crystal & symmetry & system & theory & result \\
\hline
trigonal hafnium zirconium niobium nitride HfZrNbN$_{3}$ & P3m1 & - & DFT (PBEsol) & atomic volume 11.2 Å^3/atom \\
orthorhombic BN (boron nitride) & Fmm2 & -3% [010] uniaxial strain & rev-vdW-DF2 & harmonic average of the effective mass of holes over crystal directions 0.918 m_e; energy relative to the unstrained structure 1.151 meV/atom; longitudinal stress in uniaxial tension (+) or compression (−) -1.244 GPa \\